First-principles data

Calculations on CoAl3O6 [No. 146] with HSE06 yield a largest principal value of the lattice thermal conductivity tensor at 300 K (HSE06, phonon BTE) of 38.12 W m-1 K-1 and a HSE06 gain in phonon thermal conductivity at 300 K on removing isotope scattering of 0.09 %.
With r2SCAN, we obtain for a (01-11) slab of Mg6Sn2Ge [No. 164] an ionisation energy of 3.4 eV.
Calculations on Li2ZnSnSe4 [No. 7] with HSE06 yield a computed energy band gap of 2.6 eV. Experimentally, it has a band gap of 1.87 eV (monoclinic).
Calculations on YBiO4 [No. 13] with DD-r2SCANH with spin-orbit coupling yield a computed energy band gap of 2.6 eV.